Simulation summary

Task: estimate the r²SCAN result for CoIr₅Si₃ in I4̄m2, #119 (remark: doubtful: the run may have ended in a false, metastable or unconverged electronic or spin state).
Answer: lowest Γ-point phonon frequency excluding acoustic modes (imaginary reported as negative) -418.6 1/cm

Q: What does PET-OMat-S (machine-learned potential) give for In₂Al₅P₅Sb₂ in R3m, #160 (under uniaxial strain of -3% in the [112̄0] direction)?
A: The mean atomic volume is 24.5 Å^3/atom.